Calculated properties

1. SrAg2Se2 [R-3m]: BLYP (remark: without LO-TO splitting) highest optical phonon frequency at Γ 138 1/cm
2. tetragonal Ni$_{2}$PtPd [P4/mmm]: HSE06 calculated electronic band gap 0.0 eV
3. rhombohedral Zn$_{5}$S$_{4}$Te [R3m], pressurized to 3 GPa: SevenNet-0+D3(BJ) (machine-learned potential) atomic volume 20 Å³ per atom
4. cubic MnNi$_{3}$S$_{4}$ [P$\bar{4}$3m]: LDA (remark: doubtful: it includes the strain energy of another functional's geometry) ΔE$_{f}$ -0.7 eV atom⁻¹
5. orthorhombic CdPb$_{2}$S$_{3}$ [Immm]: evGW0@r2SCAN calculated electronic band gap 1.3 eV
6. tetragonal Ba$_{4}$MgIn [P4/mmm]: PBEsol (remark: without LO-TO splitting) highest optical phonon frequency at Γ 164 1/cm
7. rhombohedral PdPbF$_{6}$ [R$\bar{3}$]: r2SCAN hole eff. mass (directional harmonic avg.) 2.661 m_0
8. tetragonal TiGa$_{2}$Al [I$\bar{4}$m2], constrained to the ZrGa$_{2}$Al lattice: PBEsol+DMFT max. long-lived d moment (PM state) 0.119 μB, largest equal-time local magnetic moment of any d shell 1.659 μB, quasiparticle mass renormalisation 1.145
9. hexagonal Co$_{3}$Si [P6$_{3}$/mmc]: PBEsol electronic DOS in a window of about ±0.2 eV centered on the Fermi energy 1.110 states/eV per atom
10. tetragonal Mg$_{2}$Zn$_{3}$O$_{5}$ [I$\bar{4}$m2], biaxially strained by -1% in the (001) plane: HSE06+BSE binding energy of the lowest Q = 0 exciton 0.478 eV, energy of the first bright exciton 2.635 eV, index of refraction at 589 nm (excitons included) 2.053
11. monoclinic Ca$_{4}$YScSe$_{6}$ [C2/m]: MACE-MPA-0 (machine-learned potential) Hill-averaged shear modulus G$_{H}$ 37.19 GPa, E$_{Hill}$ 91.37 GPa, max. Γ phonon freq. (computed cell) 200.8 1/cm, energy of mixing ΔE$_{mix}$ (reference states: Ca$_{2}$ScSe$_{3}$ and Ca$_{2}$YSe$_{3}$, both in space group Immm) 0.956 meV/atom, Poisson's ratio (Voigt–Reuss–Hill average) 0.229, isotropic aggregate V$_{P}$ 4.966 km s⁻¹
12. AuCu3N [Pm-3m]: PBEsol ħω_p (directional average) 4.819 eV, orientationally averaged ρλ figure of merit 11.71 10⁻¹⁶ Ω m², Poisson's ratio (Voigt–Reuss–Hill average) 0.365, isotropic aggregate V$_{P}$ 4.668 km s⁻¹, polycrystalline shear wave velocity 2.155 km s⁻¹, Debye temperature (elastic) 318.0 K